Simulation summary

formula & symmetry & system & functional & remark & result \\
\hline
amorphous TiO2 with 4.1 OH per nm² & - & reaction O-H* + MoCl5 → O-MoCl4* + HCl at a full inhibitor layer of acetic acid (bound by AcOH + OH* → C2H3O2* + H2O; 4.1 per nm²), less one molecule per cell,, 1.46 nm² cell, gas at 10 Pa & transition-state theory on optB88-vdW//r2SCAN+rVV10 & not checked against measurements; from a constrained structure, not a true saddle; one patch of a glass that a learned potential made; with estimated vibrations & activation energy for reaction out of the adsorbed state from the Arrhenius equation at 400 °C 0.19 eV; log10 of the surface reaction rate constant relative to the adsorbed state, k in s⁻¹, T = 400 °C 11.8; log10 of the fraction of impinging molecules that react at 400 °C 0.0 \\
Pd$_2$LaGe$_2$ & #139 & r2SCAN lattice parameters and atomic positions & LAK & - & resistivity–mean free path product for transport along a, constant-λ approximation 15.7 ×10⁻¹⁶ Ω m²; ρ₀λ product along c (constant mean free path approximation) 8.63 ×10⁻¹⁶ Ω m²; resistivity times electron mean free path (same λ for all states, from the directional mean of the conductivity) 12.3 ×10⁻¹⁶ Ω m² \\
reduced-density amorphous InGaZnO$_4$ (ρ = 4.75 g cm⁻³) & - & O atom (bonded to 1 In and 2 Ga; 3.32 Å from the defect) at an O vacancy (charge 0; the missing O was bonded to 3 In and 1 Ga; nearest metals In at 2.0 Å, Ga at 2.0 Å, In at 2.2 Å, In at 2.5 Å and Zn at 3.5 Å) & LAK on r2SCAN geometries & such values missed their lab check; a learned potential made the glass & NQCC C_Q for ¹⁷O 3.82 MHz \\
the reaction C6H6* → cyclo[CCHCHCHCHCH]* + H* on Mo(110) & - & - & rev-vdW-DF2 & this method missed its lab check & activation barrier relative to the adsorbed reactant 0.86 eV; apparent activation energy relative to the gas-phase reactant -1.65 eV \\
SiHI* → SiH* + I* on Ni/Si-terminated NiSi(111) & - & - & rev-vdW-DF2 & not checked against measurements & reaction energy at infinite separation of the adsorbed species -0.93 eV \\
In$_2$O$_3$ (amorphous) & - & In atom (bonded to 5 O; to 6 O without the defect; 2.52 Å from the defect) at an O vacancy holding two H (charge +2; as one H on metal and a hydroxyl; the missing O was bonded to 4 In; nearest metals In at 1.9 Å, In at 2.2 Å, In at 2.3 Å, In at 2.5 Å and In at 3.7 Å) & DFT-r2SCAN & not checked against measurements; a learned potential made the glass; without the cell's charged background, about 0.2 eV higher per unit of positive charge; with the core hole its sign may differ & initial-state In 1s core-level shift (CLS) from the mean In binding energy in the defect-free film 0.46 eV; initial-state In 1s core-level binding energy shift relative to the same atom in the defect-free structure 0.19 eV \\
aqueous conversion of [Te(OH)3(H2O)2]⁺ (distorted square pyramidal, singlet) to [Te(OH)3(H2O)]⁺ (seesaw, singlet) & - & stoichiometry completed with H₂O(l) & r2SCAN-D4/SMD//B3LYP-D4 with no outer waters & not checked against measurements & standard free energy change ΔG° at 25 °C 0.6 kJ/mol \\
gaseous MoF5(NHMe)⁺ & - & doublet, cation of: pentafluoro(methylamido)molybdenum & ωB97X-D3(BJ) & the ion is at best metastable & maximum F-Mo-N angle 180 deg \\
SiO$_2$ on Si$_{0.75}$Ge$_{0.25}$(001) strained to the silicon lattice & - & Si dangling bond (backed by two Si and one Ge, a model of the Pb1 centre) near the interface, 1.0 Å into the Si0.75Ge0.25 from interface 1, total charge 0, reaction: Si• + HF → Si-F + H & r2SCAN+rVV10 & one path at one site in one model; a route with other bond changes is lower; an end point may not be fully relaxed; more than one step, with one saddle converged; the path dips below its start; not checked against measurements & forward activation energy 1.76 eV \\
N on O's site near the interface of amorphous HfO2 on amorphous InGa3Zn2O8 & - & 6.4 Å into the amorphous InGa3Zn2O8 from interface 1 & TASK & one site in one model; the glass itself may hold the carrier; the same calculation in HSE06 missed its lab check & (+1/0) charge transition level above the VBM of amorphous InGa$_3$Zn$_2$O$_8$ 0.50 eV \\
the gas-phase ion-pair formation e⁻ + Mo(CO)(NO) → Mo(CO)⁺ + NO⁻ + e⁻ & - & - & CCSD(T)//ωB97X-D3(BJ) & not checked against measurements; some of this molecule's thresholds have a large triples correction; a ground state's spin is unsure; spin-contaminated & thermochemical threshold at 0 K 9.33 eV \\
wurtzite GaN & P63mc & Li on Ga's site next to interstitial F, in its lowest form at each charge & DFT-HSE06 & the pair may not be bound; not checked against measurements & relaxation volume in charge state -3 with the Fermi level at the valence band maximum 12.0 Å^3; relaxation volume for q = -3, E$_F$ at the CBM -6.3 Å^3; change in formation energy per unit tensile biaxial strain in the (001) plane for charge state -3 with the Fermi level at the valence band maximum -152 meV/%; dE_f/dε for uniaxial stress ∥ [100] (ε > 0 in tension, q = -3, E$_F$ = E$_{VBM}$, min. over orientations) -60 meV/%; formation energy change per unit tensile strain under [100] uniaxial stress, highest value over orientations, q = -3, E$_F$ at the valence band maximum -48 meV/% \\
Os$_3$LuB$_2$ & #191 & r2SCAN lattice parameters and atomic positions & LAK + Boltzmann transport with a constant mean free path & the same calculation in r2SCAN missed its lab check; the mean Hall coefficient's sign depends on the scattering that is assumed & 295 K Hall concentration (unsigned, from the mean Hall coefficient) 8.84 ×10²² cm⁻³; μ$_H$(295 K) per nm of mean free path 0.559 cm²/(V s) \\
the gas-phase reaction S(OEt)2 → S(OH)(OEt) + C2H4 & - & - & r2SCAN-D4//PBE0-D3(BJ) & not checked against measurements & enthalpy change of the reaction at 298 K 78.0 kJ/mol \\
dissociative electron attachment to gas-phase MnI(CO)₅ yielding I⁻ and Mn(CO)₅ & - & - & r2SCAN-D4//ωB97X-D3(BJ) & not checked against measurements & thermochemical threshold at 0 K -0.83 eV \\
reaction Al(C2H5)* → Al* + C2H5* on Al/Sc-terminated Al3Sc(111) precovered with 13.8 Al per nm² & - & 1.16 nm² of surface per periodic cell & optB88-vdW//rev-vdW-DF2 & the same calculation in rev-vdW-DF2 missed its lab check on clean surfaces' barriers; the saddle has no imaginary mode on a rigid slab & activation barrier relative to the adsorbed reactant 0.77 eV; E$_a$ of the reverse step, with the products adsorbed apart as the reference 0.44 eV; transition-state energy relative to that on the clean surface, both referenced to the gas phase -0.15 eV \\
amorphous oxide with a metal composition of In:Ga:Zn = 4:2:3 & - & Ga atom (bonded to 5 O; 3.73 Å from the defect) at an O vacancy holding one H (charge +1; as H on metal; the missing O was bonded to 3 In; nearest metals In at 2.1 Å, In at 2.2 Å, In at 2.4 Å, In at 3.1 Å and In at 3.2 Å) & HSE06 on r2SCAN geometries & such values missed their lab check; a learned potential made the glass & nuclear quadrupole coupling constant C_Q of ⁷¹Ga -12.8 MHz \\
monoclinic HfO$_2$ & - & arsenic substitutional on hafnium, charge -2, spin 1/2, about C1 symmetry, nucleus: Hf with 7 O at 1.96 to 2.27 Å, 3.29 Å from the atom with the most spin & r2SCAN on HSE06 geometries & this charge is never the stable one; the isotropic part lacks core polarization & A$_{iso}$(¹⁷⁷Hf) 5.50 MHz; ¹⁷⁷Hf anisotropic hyperfine parameter b (A∥ = a + 2b) 0.84 MHz \\
NH$_2$/NH-terminated β-Si$_3$N$_4$(0001) (6.0 NH$_2$ nm⁻², 6.0 NH nm⁻²) & - & band of the scissor of NH2 bonded to two Si (one mode per cell) at the reacting site after the step N-H* + MoF6 → N-MoF5* + HF, cell covering 1.5 square nanometres & DFT-PBEsol & such values missed their lab check in r2SCAN+rVV10; the product may have lower forms & ω$_{harm}$ 1530 cm^-1 \\
TaTiN$_2$ & #141 & lithium substitutional on titanium, ordered alloy & DFT-r2SCAN & not checked against measurements & defect formation energy of dissolved Li, chemical potentials fixed by bulk Li and bulk Ti -0.04 eV \\
hydrogenated amorphous silicon (a-Si:H) containing 10% hydrogen (H$_{12}$Si$_{108}$ supercell) & - & one H2O molecule & transition-state theory on rev-vdW-DF2 on r2SCAN+rVV10 geometries & not checked against measurements; a learned potential made the glass; for the intact gas, which may also react with the glass; uncertain by an order of magnitude or more; a real film may be far more permeable; in some cells the gas is partly an ion, which semilocal DFT favours, or a lower path may be missing, or what the saddle joins is unconfirmed, or one of the path's saddles is unconfirmed, so the barrier may be too low & decadic logarithm of the gas permeability coefficient in mol/(m s Pa), low-concentration limit, 200 °C, median of 5 model cells -42.7; decadic logarithm of the gas permeability coefficient in mol/(m s Pa), low-concentration limit, 400 °C, median of 5 model cells -34.7 \\
Hf(NEt2)4 adsorbed on Si0.5Ge0.5(100)-(2×1), with one H on each dimer atom & - & associative (non-dissociative) adsorption at 0.41 nm⁻² & r2SCAN+rVV10 & one random arrangement of the alloy & adsorbate net charge from Bader analysis -0.03 e; ΔE$_{vac}$ on adsorption -0.14 eV \\
CF$_4$* → CF$_3$* + F* on Ir(111) & - & - & rev-vdW-DF2 & not checked against measurements & reaction energy at infinite separation of the adsorbed species -0.13 eV \\
a-SiO$_2$ terminated by OH at an areal density of 4.1 nm⁻² & - & band of the O-H stretch of hydrogen-bonded OH bonded to Si (the lower in wavenumber of 2 such; one mode per cell) at the reacting site before the step O-H* + O-SiH3* → (O)2SiH2* + H2 (earlier: SiH3(NiPr2) binds at O-H and loses NiPr2 as HNiPr2), cell covering 1.5 square nanometres & rev-vdW-DF2 & one small patch, and a learned potential made the glass & avg. bond length (stretching bonds) 0.990 Å \\
hexafluorobutadiene adsorbed on Ru(0001), with a quarter layer of O in hcp hollows (2×2) & - & coverage 0.99 per nm², reacted: split into F (on Ru) and C4F5 (on O and Ru), 1 C-F bond opened & vdW-DF2 & not checked against measurements; other products may be lower & reactive chemisorption energy, gas-phase reference (negative = exothermic) -1.68 eV \\
tetragonal SrTiO3 & I4/mcm & vacancy of O next to a vacancy of Sr, charge +1, spin 1/2, on the O site with 4 Sr and 2 Ti at a mean 2.49 Å, about C1 symmetry, nucleus: Sr with 11 O at 2.58 to 2.82 Å, 2.58 Å from the atom with the most spin & PBEsol on HSE06 geometries & this charge is never the stable one; some of the distortion may be the host's own; the isotropic part lacks core polarization & isotropic hyperfine interaction constant A$_{iso}$ for ⁸⁷Sr 3.72 MHz; ⁸⁷Sr anisotropic hyperfine coupling b (A∥ = a + 2b) -0.34 MHz \\
Sn-doped brookite TiO$_2$ (7 Sn on Ti sites per 8 f.u.) & - & single SQS, relaxed to zero stress & DFT (LDA) & the same calculation in r2SCAN+rVV10 missed its lab check; these methods wrongly put other TiO2 phases below rutile; the brookite cell's phonons weren't tested & E − E$_{rutile}$ 152.0 meV per formula unit \\
asymmetric 45.0° grain boundary (4 -4 1)/(-1 -14 10) (Σ99) in CsCl-type NiAl & - & - & PBEsol + Landauer transport & the same calculation in r2SCAN missed its lab check on pure metals' clean boundaries; a form of nearly equal energy has another resistance & area-specific resistance 0.723 fΩ m²; R̄ (incident from (4 $\bar{4}$ 1) grain) 43.2 %; R̄ (incident from ($\bar{1}$ $\bar{1}$4 10) grain) 42.6 %; area-normalized Landauer conductance 0.5936 ×10¹⁵ S/m² \\
an extra Sn atom in amorphous Si3N4 & - & charge +2, mean over cells' lowest sites & DFT-r2SCAN & this method missed its lab check; a learned potential made the glass; the guest binds to a flaw of the glass in some cells & distance from Sn to its nearest neighbor 2.18 Å \\
clean Rh(111) surface & - & Mg atom (in C5H5Mg; bonded to 5 C, and to 3 Rh of the surface) of reacted MgCp2 (split into C5H5Mg (on Rh) and C5H5 (on Rh)), adsorbate coverage of 1.01 per nm² & r2SCAN ΔSCF on r2SCAN+rVV10 geometries & its lab check passed, but had no case like this; its calibration, in a metal, may not carry over; other products may be lower & Mg 2p3/2 BE (vs. E$_F$, one-point calibration to experiment) 49.49 eV \\
3C-SiC & #216 & oxygen–vacancy complex ($\mathrm{O_{C}}$–$\mathrm{v_{Si}}$), 3C polytype, charge +1, spin 3/2, about C3v symmetry, nucleus: C with 4 Si at 1.88 to 1.89 Å, 2.91 Å from the atom with the most spin, mean of 3 alike & DD-PBE0 on HSE06 geometries & a state with opposed spins is lower; not HSE06's ground state & carbon-13 contact hyperfine coupling 5.70 MHz; ¹³C anisotropic hyperfine parameter b (A∥ = a + 2b) 1.72 MHz; spin-up minus spin-down electron count in the atom's Voronoi cell 0.046 electrons \\
O vacancy with added F near the interface of orthorhombic Hf0.5Zr0.5O2(100) on amorphous SiO2 & - & in orthorhombic Hf$_{0.5}$Zr$_{0.5}$O$_2$, 0.7 Å from interface 1 & DFT-HSE06 & one site in one model & net spin moment of the cell at charge -1 0.00 μ_B; shortest bond length of the F atom, to Hf, charge state -1 2.109 Å; IAO-based partial atomic charge on F at total charge -1 -0.51 e \\